DFT results

DFT-HSE06 gives an O vacancy with added 2 H near the interface of SiO2 on Si0.75Ge0.25(001) strained to Si (0.3 Å into the Si0.75Ge0.25 from interface 1) (remark: one site in one model; shallow levels aren't counted) a q (E_VBM ≤ EF ≤ E_CBM, Si0.75Ge0.25) of 0.00 e.